{"formula": "CaIn2Pd4", "sg": "P42/mnm", "xc": "optB88-vdW", "DOS within ~0.4 eV of E_F [states/eV per atom]": 0.463}
{"formula": "NbAu2", "sg": "P6/mmm", "case": "Si substituting for Au, 1 in 18", "xc": "r2SCAN", "DOS within ~0.4 eV of E_F [states/eV per atom]": 0.526}